Computed values

| compound | space group | method | theoretical VBM–CBM gap [eV] |
|---|---|---|---|
| MgCd$_2$Te$_3$ | Cc, no. 9 | HSEsol | 2.07 |
| ScPtSi | Pnma, no. 62 | DFT-r2SCAN | 0.00 |